formula  space group  theory  CsY2Br7–CsLu2Br7 mixing energy (Cmmm endmembers as reference) [meV/atom]
CsYLuBr7  Amm2  HSE06  0.561